Simulation summary

C_O in baddeleyite (zirconium oxide) (charge +2, spin 1, on the O site with 3 Zr at a mean 2.09 Å, about C1 symmetry, nucleus: Zr with 6 O at 2.03 to 2.19 Å and 1 C at 2.40 Å, 2.4 Å from the atom with the most spin) was studied in r2SCAN on HSE06 geometries (remark: this charge is never the stable one; the ground state is unsure; the isotropic part is numerically unsure by about 3 MHz; the isotropic part lacks core polarization; in a test radical the isotropic part was over 25% off the all-electron value), where its ⁹¹Zr Fermi contact term A_iso equals 5.86 MHz.